Simulation summary

Compound & Symmetry & Case & Functional & Remark & Result & lab value \\
\hline
Pb$_2$CdI$_6$ & P$\bar{3}$1m, trigonal & - & r2SCAN+rVV10 & - & theoretical VBM–CBM gap 2.66 eV & - \\
Pb3ZnSTe3 & Amm2 & - & PET-OMAD-S (machine-learned potential) & - & V/N 31.0 Å3/atom & - \\
Ti$_2$CN & P$\bar{3}$m1, trigonal & - & hybrid DFT (HSE06) & - & density of states N(E) averaged over approximately E$_F$ ± 0.4 eV 0.216 states/eV per atom & - \\
Be2Cd2STe3 & Pmm2 & - & DFT (PBEsol) & without LO-TO splitting & highest optical phonon frequency at Γ 490 cm⁻¹ & - \\
ordered NaZnP$_{0.5}$As$_{0.5}$ & P$\bar{6}$m2, hexagonal & - & PET-OMat-S (machine-learned potential) & - & lowest zone-centre optic mode frequency (negative when imaginary) 40.40 cm⁻¹ & - \\
Pt$_2$AuZn & Pmm2, orthorhombic & on the lattice of Pt2CuZn & rSCAN & - & theoretical VBM–CBM gap 0.00 eV & - \\
Be4Se3O & P-43m & - & r2SCAN+rVV10 & - & theoretical direct gap E$_g$,dir 2.129 eV & - \\
Ga$_4$N$_3$Sb & Pm, monoclinic & - & DFT (PBEsol) & - & density of states N(E) averaged over approximately E$_F$ ± 0.2 eV 0.190 states/eV per atom & - \\
MgHg$_2$Cd$_3$S$_3$Te$_3$ & P31m, trigonal & - & hybrid DFT (HSE06) & - & V/N 29.9 Å3/atom & - \\
FeCuC5N6O & I4mm & -1.2% biaxial strain in the (001) plane & DFT (r2SCAN) & without LO-TO splitting & highest optical phonon frequency at Γ 2306 cm⁻¹ & - \\
CsZnP & P6$_3$/mmc, hexagonal & - & DD-r2SCANH+SOC & - & theoretical VBM–CBM gap 1.38 eV & - \\
ordered Ta$_{0.25}$Nb$_{0.75}$VAl & Pmm2, orthorhombic & +1% biaxial strain in the (001) plane & PET-MAD-S 1.6 (machine-learned potential) & - & strain energy 1.922 meV/atom; mean in-plane stress σ$_∥$ (positive = tensile) 1.931 GPa & - \\
LiScS$_2$ & P$\bar{3}$m1, trigonal & - & DFT (PBEsol) & - & V/N 17.4 Å3/atom & - \\
Cu2HgSnSTe3 & Cm & - & DFT (r2SCAN) & - & V/N 27.8 Å3/atom & - \\
CaZrB$_4$ & P6/mmm, hexagonal & - & PET-OMat-S (machine-learned potential) & - & single-crystal elastic constant C44 121.2 GPa; Poisson's ratio (Hill) 0.160; longitudinal wave speed c$_L$ in a polycrystal 9.161 km s⁻¹; shear sound speed (polycrystalline) 5.829 km s⁻¹; Debye temperature from elastic wave velocities 851.8 K & - \\
Hf$_2$ZrSnSe$_8$ & P3m1, trigonal & +3.6% shear strain between [11-20] and [0001] & PET-OMat-S+D3(BJ) (machine-learned potential) & without LO-TO splitting & highest optical phonon frequency at Γ 263 cm⁻¹ & - \\
YGaF$_6$ & Fm$\bar{3}$m, cubic & +1% biaxial strain in the (001) plane & DFT (r2SCAN) & - & strain energy 2.662 meV/atom; mean in-plane stress σ$_∥$ (positive = tensile) 2.490 GPa & - \\
CsRb2KH4 & P4/mmm & - & DFT (PBEsol) & - & ΔH$_f$ -0.18 eV/atom & - \\
InGa$_5$Te$_3$Se$_3$ & Cm, monoclinic & - & r2SCAN+D3(BJ) & - & cell parameter a 17.18 Å; unit-cell parameter b 3.966 Å; unit cell dimension c 10.36 Å; ρ$_{calc}$ 5.252 g/cc; average nearest-neighbor distance 2.511 Å; β (conventional cell) 104.0 deg & - \\
LiLuS$_2$ & I4$_1$/amd, tetragonal & - & DFT (PBEsol) & - & Debye temperature from elastic wave velocities 352.4 K & - \\
TaZrMo$_4$ & F$\bar{4}$3m, cubic & - & MACE-MPA-0 (machine-learned potential) & - & modulus of rigidity (Hill average) 65.44 GPa; Young's modulus (Voigt–Reuss–Hill average) 177.3 GPa; single-crystal elastic constant C11 267.0 GPa; single-crystal elastic constant C12 171.8 GPa; single-crystal elastic constant C44 80.94 GPa; Poisson's ratio (Hill) 0.355 & - \\
CuGaCl$_4$ & I$\bar{4}$, tetragonal & - & vdW-DF & doubtful: it relaxed to a cell whose proportions differ from the given one's by over 8% & theoretical VBM–CBM gap 1.73 eV & - \\
SrPbTeO$_6$ & P312, trigonal & - & DFT (PBEsol) & - & single-crystal elastic constant C13 48.43 GPa; single-crystal elastic constant C33 88.53 GPa; single-crystal elastic constant C44 36.38 GPa; Poisson's ratio (Hill) 0.304; longitudinal wave speed c$_L$ in a polycrystal 4.672 km s⁻¹; shear sound speed (polycrystalline) 2.478 km s⁻¹ & - \\
cubic zinc sulfide & - & -0.8% biaxial strain in the (110) plane & DFT (PBEsol) & - & lowest zone-centre optic mode frequency (negative when imaginary) 282.6 cm⁻¹; average lattice thermal conductivity at 300 K 44.23 W/m-K; average κ$_L$ at 300 K (isotopically pure) 51.75 W/m-K & unstrained ZnS (cubic, F-43m): thermal conductivity 0.27 W/(cm K) (300 K) \\
Mo4S7Te & R3m & - & DFT (PBEsol) & - & lowest zone-centre optic mode frequency (negative when imaginary) 85.96 cm⁻¹ & - \\
Sr$_3$AlPO$_3$ & P6$_3$/mmc, hexagonal & - & SevenNet-0 (machine-learned potential) & without LO-TO splitting & highest optical phonon frequency at Γ 889 cm⁻¹ & - \\
MgYScAu$_2$ & I$\bar{4}$m2, tetragonal & - & hybrid DFT (HSE06) & - & theoretical VBM–CBM gap 0.00 eV & - \\
ordered Sn$_{0.4}$Ge$_{0.6}$S$_{0.4}$Te$_{0.6}$ & Cm, monoclinic & +0.5% uniaxial strain along [100] & hybrid DFT (HSE06) & - & average transverse strain -0.096 % & - \\
Al$_2$SiTe & I$\bar{4}$2d, tetragonal & +2.25% shear strain between [001] and [100] & hybrid DFT (HSE06) & - & average nearest-neighbor distance 2.503 Å; shortest Te–X distance (X in the first shell) 2.729 Å; d$_{max}$ from Te to its first coordination shell 2.752 Å & - \\
TaWS$_3$Te & P3m1, trigonal & - & HSE06+D3(BJ) & - & lowest zone-centre optic mode frequency (negative when imaginary) 30.66 cm⁻¹ & - \\
Pb2CdSe2Te & Cm & - & DFT (r2SCAN) & - & V/N 28.9 Å3/atom & - \\
ordered AlP$_{0.5}$As$_{0.5}$ & P3m1, trigonal & +3% uniaxial strain along [0001] & SevenNet-0+D3(BJ) (machine-learned potential) & - & strain energy 6.853 meV/atom; σ (uniaxial, tension positive) 3.515 GPa & - \\